Calculated properties

compound & case & theory & remark & result \\
\hline
diamond (C) & vacancy, charge -1, spin 3/2, about Td symmetry, nucleus: C with 4 C at 1.54 to 1.55 Å, 2.44 Å from the atom with the most spin, mean of 12 alike & PBEsol on HSE06 geometries & - & isotropic HFCC for ¹³C 10.2 MHz; axial component b of the carbon-13 hyperfine tensor (A∥ = a + 2b) 1.43 MHz; Voronoi spin population of the atom 0.033 electrons \\
reaction Ti(CH3NCH2)(N(CH3)2)Cl2* → Ti(N(CH3)2)Cl2* + CH3NCH2* on Al-terminated γ-TiAl(110) & - & harmonic transition-state theory on optB88-vdW//rev-vdW-DF2 & the same calculation in rev-vdW-DF2 missed its lab check on barriers & log10 k$_f$(200 °C) in s⁻¹ 7.4; log10 k$_f$(300 °C) in s⁻¹ 8.5; log10 k$_f$(400 °C) in s⁻¹ 9.3; common logarithm of the rate constant of the back reaction in s⁻¹ per site, at 300 °C and unit coverages 8.6 \\
bare (0001) β-Si$_3$N$_4$ & surface Si atom (bonded to 3 N, and to O of the adsorbate; 0.2 Å below the adsorbate-free surface's top heavy atom) beside reacted O3 (split into O (on Si) and O2 (on N and Si)), θ = 0.67 nm⁻² & PBEsol ΔSCF on r²SCAN+rVV10 geometries & its lab check passed, but had no case like this; the surface is metastable, as it has a lower form; other products may be lower & Si 2p3/2 binding energy (referenced to the vacuum level of the adsorbate-free surface, calibrated to one measured line) 106.36 eV; Si 2p3/2 chemical shift referenced to the substrate's own Si 2p3/2 line -0.37 eV \\
the gas-phase dissociative electron attachment e⁻ + Ru(acac)(CO)2 → Ru(CO)2 + acac⁻ & acac: acetylacetonato & ωB97M-V//ωB97X-D3(BJ) & not checked against measurements & thermochemical reaction threshold ΔE(0 K) 1.69 eV \\
Se-doped GaAs (F-43m, 6.9×10²⁰ cm⁻³, 3.12% of As sites substituted) & without spin-orbit coupling, periodic arrangement of neutral dopant atoms, undoped bulk r2SCAN cell dimensions & DFT (r2SCAN) & the same calculation in HSE06 missed its lab check & calculated change in E$_g$ with doping (host-like valence edge to host-like conduction edge) -0.031 eV \\
aqueous-phase reaction [Pb(H$_2$O)$_6$]²⁺ + C$_3$H$_4$N$_2$ → [Pb(C$_3$H$_4$N$_2$)(H$_2$O)$_3$]²⁺ + 3 H$_2$O & ligand, in any protonation state: imidazole & r²SCAN-D4/SMD//B3LYP-D4 with 12 explicit outer waters & the same calculation in ωB97M-V/SMD missed its lab check; the method's mean absolute error on like measurements is 1.9 log units & log10 of the association constant at 25 °C 2.7 \\
Al vacancy on Al-terminated L12 Al3Sc(210) & ideal surface with the energetically preferred termination & RPBE & the same calculation in r2SCAN missed its lab check on pure metals' adatoms; its lowest form is 2 × Al vacancy plus Al adatom; a lower path may exist; a lower form of the defect may exist; uses lower magnetic states in which it wasn't relaxed; this ideal face wouldn't be stable in equilibrium & diffusion barrier E$_m$ perpendicular to [001] 1.34 eV; transition-state energy relative to the unreconstructed defect for migration perpendicular to [001] 1.34 eV \\
indium gallium oxide (amorphous, 3 In per 1 Ga) & O atom (bonded to 2 In and 1 Ga; to 3 In and 1 Ga without the defect; 2.42 Å from the defect) at an O vacancy holding one H (charge +1; as H on metal; the missing O was bonded to 4 In; nearest metals In at 2.1 Å, In at 2.2 Å, In at 2.3 Å, In at 3.0 Å and Ga at 3.3 Å) & DFT (r2SCAN) & such values missed their lab check; a learned potential made the glass & ¹⁷O quadrupolar coupling constant C_Q 4.25 MHz; EFG asymmetry parameter η 0.22 \\
m-ZrO$_2$ & Al-for-Zr substitution, charge-state-specific ground-state geometry & DFT (r2SCAN) & not checked against measurements & min eig(P$_{ij}$), elastic dipole tensor, q = -1, E$_F$ − E$_{VBM}$ = 0 (positive for expansion) -15.0 eV; elastic dipole P$_{mid}$ (intermediate eigenvalue, positive for outward expansion of the crystal), charge -1, E$_F$ = VBM -4.4 eV; largest principal value of the elastic dipole tensor in charge state -1 with the Fermi level at the VBM (positive for lattice expansion) -0.8 eV \\
unsupported 4-cation-layer (001) slab cleaved from ferroelectric o-Hf$_{0.5}$Zr$_{0.5}$O$_2$ (Pca21) & polar axis along c, alternating Hf and Zr planes, 2 H$_2$O adsorbed on each surface and 1 H⁺ transferred from the positive to the negative surface per 26 Å² cell & r²SCAN on r²SCAN+rVV10 geometries & not checked against measurements & surface formation energy (mean of both faces, relative to the crystal and free H2O at 0 K) -0.23 J/m^2; relative energy ΔE taking the bulk m-phase (P21/c) and isolated H$_2$O at 0 K as zero -40.7 meV per cation; total energy of the corresponding bulk phase relative to the bulk m-phase (P21/c) 55.3 meV per cation \\
hydroxylated rutile SnO2(110), with 4.7 terminal OH and 4.7 bridging OH per nm² & reaction O-H* + GaMe3 → O-GaMe2* + CH4 (first ligand exchange), 1.29 nm² cell & HSE06-D3(BJ)//r²SCAN+rVV10 & r2SCAN+rVV10 missed its lab check on barriers; a higher saddle may lie on the way; sensitive to the slab's thickness & activation energy from the adsorbed state 0.48 eV; transition-state energy relative to the separated reactants -0.41 eV; E$_a$,rev (from adsorbed products) 1.87 eV; overall energy barrier including desorption (largest rise from any state to a later one) 0.48 eV \\
Ti(CH3NCH2)(N(CH3)2)3 adsorbed on Al-terminated Al3Ti(110) & - & r²SCAN+rVV10//rev-vdW-DF2 & the same calculation in rev-vdW-DF2 missed its lab check & formation energy (reference phases: Ti(s), CH$_4$(g), NH$_3$(g), H$_2$(g)) 5.31 eV \\
intact O$_2$ molecule in the interstitial space of amorphous In–Ga–Zn oxide (In/Ga/Zn = 5/1/3) & mean of void-adjacent sites & DFT (r2SCAN) & a learned potential made the glass; not checked against measurements, and a related check on crystals missed & E$_{CBM}$ - E(0/-) 0.27 eV; E$_{CBM}$ - E(-/2-) -0.05 eV \\
the reaction HCl* → Cl* + H* on Si-terminated NbSi2(10-12) & - & harmonic transition-state theory on optB88-vdW//rev-vdW-DF2 & the same calculation in rev-vdW-DF2 missed its lab check on barriers; the saddle has no imaginary mode on a rigid slab; the saddle is mainly another motion than the bond's breaking & log10 k$_f$(200 °C) in s⁻¹ 11.1; log10 k$_f$(300 °C) in s⁻¹ 11.2; log10 k$_f$(400 °C) in s⁻¹ 11.3; common logarithm of the rate constant of the back reaction in s⁻¹ per site, at 300 °C and unit coverages -1.2; log10 of the reactive sticking coefficient at 300 °C -0.6 \\
Ga$_2$O$_3$ with an amorphous structure & Ga atom (bonded to 5 O; to 4 O without the defect; 3.91 Å from the defect) at an O vacancy (charge 0; the missing O was bonded to 3 Ga; nearest metals Ga at 1.7 Å, Ga at 1.9 Å, Ga at 3.1 Å, Ga at 3.2 Å and Ga at 3.7 Å) & DFT (r2SCAN) & not checked against measurements; a learned potential made the glass; includes a lasting rearrangement of the glass; with the core hole its sign may differ & initial-state contribution to the Ga 1s binding energy shift from the average over Ga atoms in the defect-free film 0.17 eV; Ga 1s BE shift (initial state only, same atom, defective minus pristine) -0.07 eV \\
methylated a-SiO$_2$ (SiOCH model) with 2.8 Si-CH$_3$ and 1.4 OH per nm² & reaction OH* + Hthd → thd* + H2O (Hthd = 2,2,6,6-tetramethyl-3,5-heptanedione (enol)), supercell area 1.45 nm², p$_{gas}$ = 10 Pa & transition-state theory on r²SCAN+rVV10 & this method missed its lab check on sticking probabilities; a higher saddle may lie on the way; one patch of a glass that a learned potential made; the slab may have a lower form & Arrhenius activation energy of the reaction from the adsorbed state at 250 °C 1.88 eV; log10(A / s⁻¹) for the reaction from the adsorbed state at 250 °C 11.8; log10 of the first-order rate constant for reaction of the adsorbed species, in s⁻¹, at 250 °C -6.4; log10 of the reaction probability per surface collision at 250 °C -15.9 \\